First-principles data

harmonic transition-state theory on rev-vdW-DF2 run on elementary step NH2* → NH* + H* on the Ru/Si-terminated (110) surface of RuSi in the CsCl structure type (remark: this method missed its lab check on barriers) finished: log10 of the forward rate constant in s⁻¹ at 200 °C = 4.1, log10 of the forward rate constant in s⁻¹ at 300 °C = 5.6, log10 of the forward rate constant in s⁻¹ at 400 °C = 6.8, base-10 logarithm of the per-site reverse rate constant in s⁻¹ at 300 °C and unit coverages = 4.1
transition-state theory on rev-vdW-DF2//r²SCAN+rVV10 run on bare W(110) surface, reaction HfCl4 → HfCl3* + Cl* at a full inhibitor layer of benzotriazole (bound by benzotriazole → C6H5N3*; 2.0 per nm²), 10 Pa gas pressure, 1.48 nm² cell (remark: not checked against measurements; with estimated vibrations) finished: Arrhenius activation energy E_a with the adsorbed state as initial state, T = 250 °C = 0.31 eV, log10 of the rate constant from the adsorbed state in s⁻¹ at 250 °C = 10.1, log10 of the backward rate constant (s⁻¹) at 250 °C = 5.0, log10 of the gross forward rate per site in s⁻¹ at 250 °C, not corrected for the reverse reaction = 4.1
BEEF-vdW on rev-vdW-DF2 geometries run on bare Ru(0001), ordered monolayer of the carboxylic acid C3H6O2 (R-COOH → RCOO* + ½ H2, R = ethyl), 4.54 molecules per nm², 2 per cell (remark: this kind of calculation missed its lab check; such changes were mostly too negative) finished: coating-induced work function change = -1.47 eV
harmonic transition-state theory on optB88-vdW//rev-vdW-DF2 run on H2O(a) → OH(a) + H(a) on the Rh(211) facet (remark: the same calculation in rev-vdW-DF2 missed its lab check on barriers) finished: log10 of the forward rate constant in s⁻¹ at 200 °C = 6.6, log10 of the forward rate constant in s⁻¹ at 300 °C = 7.5, log10 of the forward rate constant in s⁻¹ at 400 °C = 8.2, base-10 logarithm of the per-site reverse rate constant in s⁻¹ at 300 °C and unit coverages = 3.6, log10 of the reaction probability per incident gas molecule at 300 °C = -1.8
rev-vdW-DF2//r²SCAN+rVV10 run on methylated amorphous SiO2 (a model of SiOCH), with 2.8 Si-CH3 and 1.4 OH per nm², reaction O-H* + SiMe3(NEt2) → O-SiMe3* + HNEt2 (SiMe3(NEt2) = (diethylamino)trimethylsilane), 1.45 nm² cell (remark: not checked against measurements; one patch of a glass that a learned potential made; the slab may have a lower form) finished: ΔE_rxn (separated reactants → adsorbed products) = -1.36 eV, overall energy change of reaction from isolated reactants to isolated products = -0.98 eV, product desorption energy = 0.38 eV
r²SCAN+rVV10 + transition-state theory with a kT/h prefactor run on ordinary Hf–O bond in the vicinity of the interface of amorphous HfO2 on amorphous InGaZn4O7, 0.9 Å into the amorphous HfO2 from interface 1, total charge 0, reaction: Hf-O + H2 → Hf-H + H-O (remark: one path at one site in one model; the reactants have a lower arrangement; not checked against measurements) finished: log10(k_forward [s⁻¹]), ZPE included, at 125 °C = 10.7, log10(k_forward [s⁻¹]), ZPE included, at 400 °C = 11.9
transition-state theory on r²SCAN+rVV10 run on bare Mo(110) surface, trimethylgallium adsorbed on a full inhibitor layer of (dimethylamino)trimethylsilane (bound by SiMe3(NMe2) → SiC5H14N* + ½ H2; 2.0 per nm²), less one molecule per cell,, in-plane cell area 1.54 nm² (remark: not checked against measurements; with estimated vibrations) finished: E_a(molecular desorption, 250 °C) in the Arrhenius rate law = 1.95 eV, log10 of the pre-exponential factor for molecular desorption in s⁻¹ at 250 °C = 18.4, lg(k_des/s⁻¹), molecular desorption, T = 150 °C = -4.9, lg(k_des/s⁻¹), molecular desorption, T = 250 °C = -0.5, lg(k_des/s⁻¹), molecular desorption, T = 350 °C = 2.5
HSE06 + Boltzmann transport with a constant mean free path run on CaAu2Ge2 (No. 139), crystal structure from r2SCAN (remark: not checked against measurements) finished: orbital contribution to the transverse MR ratio (3-axis avg., B·λ = 100 T·nm) = 0.83 %, orbital contribution to the transverse MR ratio (3-axis avg., B·λ = 1000 T·nm) = 24 %, orbital magnetoresistance with field parallel to current (average of three axes, B times mean free path = 100 T nm) = 0.25 %, orbital magnetoresistance with field parallel to current (average of three axes, B times mean free path = 1000 T nm) = 8.3 %